rhombohedral perovskite LaAlO3, zinc interstitial by G₀W₀@r2SCAN + r2SCAN relaxation energies (remark: a lower state may be missing; r2SCAN misplaces the host's 4f levels; the host's gap may be too narrow; not converged with the cell's size; not checked against measurements) → (+2/+1) thermodynamic transition level above the valence band edge 4.69 eV
clean anatase TiO2(101) surface, N atom (in C4H12HfN2; bonded to 2 C and Hf) of the adsorbed product of the step Hf(NMe2)3* → Hf(NMe2)2* + NMe2* (earlier: Hf(NMe2)4 dissociates at its bond to NMe2), surface concentration Γ = 0.86 nm⁻² by r2SCAN ΔSCF on r2SCAN+rVV10 geometries (remark: not checked against measurements; the product may have lower forms) → N 1s CLS vs. the N site with one Hf and 2 C as bonded neighbours in gas-phase TDMAHf 0.00 eV, initial-state N 1s binding energy shift (vs. N bound to 2 C and Hf in gaseous TDMAH) 1.10 eV, final-state contribution to the N 1s binding energy shift relative to N bonded to 2 C and Hf in gas-phase Hf(NMe2)4 -1.10 eV
adsorbate-free wurtzite-type ZnO(10-10), etch step CF3I(g) → CF3 (on 1 O) + I (on 2 Zn) (CF3I breaking its C-I bond), simulation box with 1.34 nm² in-plane area by r2SCAN+rVV10 → calculated initial thin-slab band gap including surface states 1.23 eV, calculated thin-slab bandgap (transition state, surface states included) 0.78 eV, calculated thin-slab band gap including surface states with the products adsorbed 1.28 eV
zinc-blende GaAs, beryllium replacing gallium paired with arsenic on the gallium site, ground-state structure at each charge state q by r2SCAN → lowest eigenvalue of the elastic dipole tensor in charge state 0 (positive for lattice expansion) -2.9 eV, intermediate principal elastic dipole component, charge 0 (sign convention: positive = expansive) -2.7 eV, highest principal component of the elastic dipole tensor, P_max (charge state 0, positive for expansion of the host) -1.5 eV
polar orthorhombic HfO2 with Ti substituting for 12.5% of the cations, on a (111) polar-phase template at -2% epitaxial strain, in its own energetically favored orientation, one Hf28Ti4O64 quasirandom configuration by r2SCAN+rVV10 (remark: not checked against measurements) → shortest cell edge in the pseudocubic setting 4.941 Å, intermediate pseudo-cubic cell parameter 4.981 Å, pseudocubic long-axis length 5.161 Å
amorphous SiO2 network averaging 1/6 OH group per Si atom (model stoichiometry Si36O75H6), reaction Si-OH + H2S → Si-SH + H2O of one molecule with one Si-OH bond, attack on the Si of one SiO4 unit, at a 1.62 Å bond selected for a low-lying product, leaving O attached to 1 H and 1 Si at an angle of 118° by r2SCAN on r2SCAN+rVV10 geometries (remark: the same calculation in r2SCAN+rVV10 missed its lab check on reaction energies; the glass is a bond-switching model) → ΔEr (free gas + empty glass → reacted glass + free gaseous byproduct, < 0 if favorable) 0.65 eV
tetragonal SrTiO3, palladium replacing titanium, total magnetization (μB): 0 for q = 0, 1 for q = -1 by HSE06 (remark: depends on the cell's size; may include a distortion of the host itself; such energies were too low in their lab check) → vertical photoionization energy for electron emission from charge state -1 2.32 eV, vertical photoluminescence energy for hole capture at charge -1 1.04 eV
amorphous In-Ga-Zn-O (In:Ga:Zn = 2:1:3), O atom (of a hydroxyl; neighbours Ga at 2.00 Å (which has 5 O), Zn at 2.04 Å (4 O), In at 2.35 Å (6 O); H at 0.974 Å; 0.97 Å from the defect) at interstitial H (charge +1; as a hydroxyl; nearest metals Ga at 2.4 Å, In at 2.5 Å, Zn at 2.6 Å, Zn at 2.7 Å and In at 3.2 Å), spectral broadening 1 eV, measured ZnO peak used as the energy calibration standard by r2SCAN with half a core hole (remark: not checked against measurements; a learned potential made the glass; includes a lasting rearrangement of the glass) → peak absorption cross section at the oxygen K edge (1st peak out of 4) 1.01 Mb, absolute height of the 2nd of 4 peaks in the oxygen K-edge absorption spectrum 0.96 Mb, O K-edge absorption cross section at the 3rd of 4 peaks 0.95 Mb, σ_peak (O K-edge, peak 4 of 4) 0.91 Mb
gaseous Mo(C6H6)(CO)3, name: (benzene)tricarbonylmolybdenum by binary-encounter-Bethe (BEB) theory on G0W0 levels//ωB97X-D3(BJ) (remark: not checked against measurements) → maximum total electron-impact ionization cross section 29.8 Å², electron energy E_max at peak ionization cross section 77 eV
Si2N2O in Cmc21, phosphorus replacing silicon paired with aluminum replacing silicon, charge 0, atom: Al with 1 O at 1.77 Å and 3 N at 1.81 to 1.82 Å, part of the defect by PBEsol ΔSCF on r2SCAN geometries (remark: such values missed their lab check, which had only other elements) → Al 2p core-level shift with respect to Al_Si in the -1 charge state 0.99 eV
one Ru atom adsorbed on Cu(111) containing 25 at.% Ru in the topmost layer by RPBE (remark: the same calculation in r2SCAN+rVV10 missed its lab check on metal adatoms; the adatom is metastable, as it's lower once it enters or rearranges the surface; functionals disagree on its spin; the slab's magnetism may be an artefact; the added element's arrangement is assumed) → Eb of the adatom relative to the free atom (negative = bound) -3.793 eV
PtAl2 in Fm-3m, Br trapped at a vacancy of Al by PBEsol on rescaled r2SCAN geometries (remark: not checked against measurements; the lowest interstitial has a host atom off its site, which may take a high barrier to reach; in the undisturbed crystal it would dissolve less, bind to vacancies much more strongly and perhaps move faster) → log10 of the vacancy concentration per host atom required to trap 50% of the Br at 100 °C -14.5, log10 of the vacancy concentration per host atom required to trap 50% of the Br at 400 °C -7.8, log10 of the vacancy concentration per host atom required to trap 50% of the Br at 800 °C -4.7
rutile-type TiO2 with 1 Ga on the Ti sublattice and 1 Cl on the O sublattice per 16-formula-unit cell, lowest-energy configuration found, relaxed to zero stress, space group Cm by PBEsol (remark: not checked against measurements; the rutile cell can't hold a distortion that may lower it) → calculated VBM–CBM gap 1.97 eV
amorphous GaZnO_x (Ga/Zn = 1/2), Ga atom (with a share of the trapped electrons; neighbours O at 1.89, 1.93 and 1.94 Å; nearest metal Zn at 2.47 Å; 1.49 Å from the defect) at an O vacancy (charge 0; the missing O was bonded to 1 Ga and 2 Zn; nearest metals Ga at 1.5 Å, Zn at 1.5 Å, Zn at 2.1 Å, Ga at 3.2 Å and Zn at 3.4 Å) by r2SCAN (remark: not checked against measurements; a learned potential made the glass; with the core hole its sign may differ) → initial-state Ga 1s core-level shift (CLS) from the mean Ga binding energy in the defect-free film 0.42 eV, initial-state Ga 1s core-level binding energy shift relative to the same atom in the defect-free structure 0.28 eV
C in Fd-3m, Be on C's site next to interstitial C, charge -1, spin 1/2, about C1 symmetry, nucleus: C with 2 C at 1.25 to 1.34 Å and 1 Be at 1.59 Å, part of the defect and with the most spin by HSE06 (remark: this charge is never the stable one) → smallest-magnitude principal component of the carbon-13 HFC tensor 66.0 MHz, principal ¹³C hyperfine coupling constant of intermediate magnitude 81.0 MHz, largest-magnitude principal value of the ¹³C hyperfine tensor 290 MHz, core spin-polarisation contribution to the ¹³C Fermi contact term -90.1 MHz
Cl substituted on the Ni sublattice at the Si-terminated NiSi2(111) ‖ Ta-terminated WC-type TaN(0001) coincidence interface, areal solute density 1/0.88 nm⁻², commensurate 7:12 surface cells, θ = 10.9°, ε(TaN) = -1%, -1% by RPBE (remark: the same calculation in r2SCAN missed its lab check; an idealized interface, with no sites tried inside the TaN; the conductor would break within itself first) → Rice-Wang change in work of separation per solute atom, solute on the NiSi2 fracture surface (negative if embrittling) -2.58 eV
CNH(ads) → CN(ads) + H(ads) on Al/Cu-terminated η2-CuAl(001) in the b < c < a axis setting by harmonic transition-state theory on optB88-vdW//rev-vdW-DF2 (remark: the same calculation in rev-vdW-DF2 missed its lab check on barriers) → log10(kf/s⁻¹) at 200 °C 7.4, log10(kf/s⁻¹) at 300 °C 8.6, log10(kf/s⁻¹) at 400 °C 9.5, log₁₀(k_−1/s⁻¹), reverse step, per site with θ = 1 for each reacting adsorbate, T = 300 °C 0.2
bare W(110), surface W atom (bonded to 10 W, and to Al of the adsorbate; level with the adsorbate-free surface's top heavy atom; W-W 2.65 to 3.27 Å, W-adsorbate Al 2.66 Å; one of 2 alike) beside the adsorbed product of the step AlCl3 → AlCl2* + Cl*, coverage 0.88 per nm² by r2SCAN ΔSCF on r2SCAN+rVV10 geometries (remark: its lab check passed, but had no case like this; the product may have lower forms) → W 4f7/2 binding energy (referenced to the Fermi level, calibrated to one measured line) 30.87 eV, W 4f7/2 binding energy shift relative to the substrate peak -0.52 eV, initial-state component of the W 4f7/2 binding energy shift with respect to the substrate line -0.41 eV, relaxation contribution to the W 4f7/2 chemical shift with respect to the substrate peak -0.11 eV
single Au atom adsorbed at the B step edge (triangular microfacet) of Hf(0001) by RPBE (remark: the same calculation in r2SCAN+rVV10 missed its lab check on barriers; the program warned about an electronic state) → energy barrier for an adatom at the upper step edge to hop down to the lower terrace 0.543 eV, Ehrlich–Schwöbel barrier via hopping (saddle-point energy at the step minus that on the terrace) 0.412 eV
(CH3)2NNH2(ads) → CH3N(CH2)NH2(ads) + H(ads) on Me-amd-precovered (3.1 nm⁻²) Ru(0001), 1.59 nm² cell, Me-amd: N,N'-dimethylacetamidinate by RPBE//rev-vdW-DF2 (remark: any barrier to entering the layer is left out) → transition-state energy relative to the gas-phase reactant 2.43 eV
(101)-oriented α-cristobalite SiO2 with a single-silanol surface concentration of 4.9 × 10¹⁴ cm⁻², O atom (in C3H11AlNO3; bonded to 2 O) of the adsorbed product of the step O-AlH2(NMe3)* + O3 → O-AlH(NMe3)(OOOH)* (earlier: AlH3(NMe3) binds at O-H and loses H as H2), surface concentration Γ = 0.61 nm⁻² by r2SCAN ΔSCF on r2SCAN+rVV10 geometries (remark: its lab check passed, but had no case like this; the product may have lower forms) → initial-state component of the O 1s binding energy shift with respect to the substrate line 3.77 eV
hydroxylated (111) face of MgO with fluorine in place of 6.6 of the original 13.1 bridge-bonded OH groups per square nanometer, periodic surface cell, 0.92 nm² in area by r2SCAN+rVV10 → change in vacuum level on surface modification, aligned to the potential in the slab interior 1.84 eV
antipolar Pbca phase of HfO2 with Al substituted on 12.5% of the cation sites and 3.12% of the O sites vacant for charge compensation, on a (111) polar-phase template at -2% epitaxial strain, in its own energetically favored orientation, one Hf28Al4O62 quasirandom configuration by LDA (remark: not checked against measurements) → shortest cell edge in the pseudocubic setting 4.892 Å, intermediate pseudo-cubic cell parameter 4.941 Å, pseudocubic long-axis length 5.117 Å
amorphous In-Ga-Zn-O (In:Ga:Zn = 5:1:6), In atom (bonded to 5 O; 3.17 Å from the defect) at an O vacancy holding two H (charge +2; as one H on metal and a hydroxyl; the missing O was bonded to 1 In and 2 Zn; nearest metals Zn at 1.9 Å, Zn at 2.0 Å, In at 2.2 Å, Zn at 2.7 Å and Zn at 3.1 Å) by r2SCAN (remark: such values missed their lab check, which had only other elements; a learned potential made the glass; the sign means little, as η is near 1) → QCC C_Q for In-115 249 MHz, EFG tensor asymmetry 0.91